Calculated properties

* intermetallic TaWMo6 in P4/mmm: r²SCAN computed band gap with SOC 0.00 eV
* Cm5Tc2O12 in C2/m: r²SCAN computed band gap with SOC 0.09 eV
* intermetallic Cu2AuAl in Pmmn: r²SCAN computed band gap with SOC 0.00 eV
* Sr2Ir4ZnSb3 (strontium iridium zinc antimonide) in P-4m2: r²SCAN computed band gap with SOC 0.00 eV